- reaction NH3* + O* → NH2* + OH* on Ir(111) precovered with 6.8 CN per nm², A = 1.03 nm²: harmonic transition-state theory on rev-vdW-DF2 (remark: this method missed its lab check on clean surfaces' barriers; the layer rearranges into a higher form than its reference, and a lower one may exist; the search may have missed a lower arrangement of the layer) log10 of the forward rate constant in s⁻¹ (200 °C, per site at unit coverages) -0.6, log10 of the forward rate constant in s⁻¹ (300 °C, per site at unit coverages) 1.9, log10 of the forward rate constant in s⁻¹ (400 °C, per site at unit coverages) 3.7, log10 of the backward rate constant in s⁻¹ (300 °C, per site at unit coverages) 9.3
- surface step Ni(PF$_3$)$_4$(ads) → Ni(PF$_3$)$_3$(ads) + PF$_3$(ads) on Ni/Si-terminated NiSi(111) with a preadsorbed PF$_3$ coverage of 1.9 nm⁻², A = 1.54 nm²: RPBE//rev-vdW-DF2 energy of the transition state relative to the gas-phase reactant 2.38 eV
- gaseous FeOBr, name: bromooxoiron: B2GP-PLYP-D3(BJ)//ωB97X-D3(BJ) (remark: not checked against measurements; this method's vertical and adiabatic electronic energies are in an impossible order, so at least one is poor) vertical ionization energy 10.63 eV
- antiferrodistortive SrTiO$_3$, osmium-on-titanium substitution, net charge +4 e: r2SCAN (remark: such values missed their lab check, which had only other elements) initial-state Sr 3d binding-energy shift from the perfect crystal (mean over 8 atoms 3.5 Å from the defect's centre) 0.03 eV, initial-state Ti 2p binding-energy shift from the perfect crystal (one atom 4.0 Å from the defect's centre) -0.04 eV, initial-state Ti 2p binding-energy shift from the perfect crystal (one atom 5.5 Å from the defect's centre) 0.10 eV